Simulation summary

## HgIn4Te3 [P2/c]
r²SCAN+rVV10 results
ρ_calc: 7.40 g cm⁻³
energy relative to competing phases: 42 meV per atom
cohesion energy: 2.65 eV per atom
density of states at the Fermi energy: 0.31 per eV per atom

## Er2Ni2Sn [P4/mbm, tetragonal]
r2SCAN results
rms electron velocity at the Fermi level: 4.86 10⁵ m/s

## Y3AgAl3 [C2/m, monoclinic]
r2SCAN results
transport spin polarization (negative if minority spins dominate): 10 %
minimum plasma energy ħω_p over all directions: 1.75 eV
largest plasma energy ħω_p along any direction: 3.01 eV
ρλ: 26.8 10⁻¹⁶ Ω m²
ρ × λ (best axis): 19.0 10⁻¹⁶ Ω m²
ρλ figure of merit along the least favorable axis: 47.9 10⁻¹⁶ Ω m²

## LiMg3Pb2 [Ibam, orthorhombic]
r2SCAN results
E_form: -0.2 eV per atom

## CaVP2O7 [P-1, triclinic]
r²SCAN+U results
maximum local magnetic moment: 2.31 μB
magnetic polarization J: 0.00 T
E(lowest non-FM order) − E(FM): -7 meV per magnetic atom

## GdTiSbO6 [P312, trigonal]
HSE06 results
computed bandgap energy: 4.6 eV

## Cs6RbS [C2/c, monoclinic]
r2SCAN results
electron–phonon coupling constant times mean square phonon energy in r2SCAN: 5 meV²
Allen-Dynes logarithmic average frequency ωln calculated with the r2SCAN functional: 3.1 meV

## ScHf2N2 [Immm]
Ziman's formula (on r²SCAN's electron-phonon coupling, with PBEsol's spin-orbit correction) results
temperature coefficient of the phonon-limited resistivity at room temperature: 0.422 % per K

## Ta2O2(Se2O5)(SeO3)2 [Pc]
r2SCAN results
E_form: -1.6 eV per atom

## Hf5Pb2 [Cmcm, orthorhombic]
r²SCAN+rVV10 results
total magnetic moment per atom: 0.0 μB per atom

## β-SnB4O7
a photodiode's simulation (drift-diffusion, with HSE06's gap and AMSET on r²SCAN's bands) results
bandwidth-efficiency product (BEP): 0.00 GHz
quantum efficiency under 580 nm illumination: 0.00 %

## Mn5Si3-type Zr5Si3
r²SCAN, with independent particles results
optical constant k of the film at 365 nm: 2.33
n_film(365 nm): 2.48

## Sc2GeSe [R-3m, rhombohedral]
r2SCAN results
volume: 21 Å^3/atom

## Ta5Mo4Fe [P4/mmm]
r2SCAN results
remark: the magnetic order is undecided
maximum local magnetic moment: 1.82 μB
magnetic polarization J: 0.00 T
magnitude of the spin polarization at the Fermi level: 0.00 %
E(lowest non-FM order) − E(FM): -2 meV per magnetic atom

## MnP-type PtGe(001) surface [Pnma, orthorhombic]
r2SCAN results
workfunction: 4.8 eV

## MgIn2N2 [R-3m, rhombohedral]
r²SCAN+rVV10 results
ρ_calc: 6.50 g cm⁻³
energy relative to competing phases: 0 meV per atom
cohesion energy: 3.74 eV per atom